First-principles data

[transition-state theory on optB88-vdW//r²SCAN+rVV10] pristine W(110), HfCl4 adsorbed on a full inhibitor layer of methanethiol (bound by MeSH → CH3S* + ½ H2; 8.1 per nm²), less one molecule per cell,, 10 Pa gas pressure, 1.48 nm² cell (remark: not checked against measurements; the reference layer relaxed to a lower form; with estimated vibrations): log10(equilibrium coverage) of the molecularly adsorbed species at 250 °C, as a fraction of sites and with reactions neglected = -8.4